{"formula": "Y-Au-Ga compound YAuGa", "sg": "P6_3/mmc", "xc": "SCAN", "formation energy [eV/atom]": -1.1}
{"formula": "ZrSi4C5", "sg": "P3m1", "xc": "PBEsol+SOC", "electron effective mass [m_0]": 0.82}